Computed values

Within DFT-PBEsol, monoclinic Ni$_{2}$GaP (nickel gallium phosphide) in P2$_{1}$/c, No. 14 (remark: without LO-TO splitting) is found to have a highest optical phonon frequency at Γ of 414 cm^-1.
Within DFT-PBEsol, tetragonal MoNi$_{2}$Si$_{2}$ (molybdenum nickel silicide) in P4/mbm, No. 127 (remark: without LO-TO splitting) is found to have a highest optical phonon frequency at Γ of 442 cm^-1.
Within DFT-PBEsol, rhombohedral Co-Cu-Al compound Co$_{2}$Cu$_{3}$Al$_{2}$ in R3m, No. 160 (remark: without LO-TO splitting) is found to have a highest optical phonon frequency at Γ of 337 cm^-1.
Within DFT-PBEsol, TiCoNiCu in P4mm (remark: without LO-TO splitting) is found to have a highest optical phonon frequency at Γ of 283 cm^-1.
orthorhombic Y-Sc-Hf compound YSc$_{4}$Hf in Amm2, No. 38 was studied in DFT-PBEsol (remark: without LO-TO splitting), where its highest optical phonon frequency at Γ equals 216 cm^-1.
tetragonal Nb-Pd compound NbPd$_{8}$ in I4/mmm, No. 139 was studied in DFT-PBEsol (remark: without LO-TO splitting), where its highest optical phonon frequency at Γ equals 216 cm^-1.
Within DFT-PBEsol, rhombohedral Ir-Rh-Co-Al compound IrRh$_{2}$CoAl$_{4}$ in R$\bar{3}$m, No. 166 (remark: without LO-TO splitting) is found to have a highest optical phonon frequency at Γ of 362 cm^-1.
trigonal Fe-Co-Pd compound FeCo$_{5}$Pd$_{2}$ in P3m1, No. 156 was studied in DFT-PBEsol (remark: without LO-TO splitting), where its highest optical phonon frequency at Γ equals 294 cm^-1.